{"formula": "SiO2/Si(001) (model 3)", "case": "Si dangling bond (backed by three Si, a centre of the Pb family) near the interface, 0.9 Å into the Si from interface 1, total charge 0, reaction: Si-H + HF → Si-F + H2", "xc": "DFT (r2SCAN)", "remark": "one path at one site in one model; not checked against measurements", "energy of the initial state relative to the neutral passivated site alone and HF in the gas [eV]": -0.33, "energy of the transition state relative to the neutral passivated site alone and HF in the gas [eV]": 1.20, "reaction energy from separated reactants to separated products [eV]": -0.97}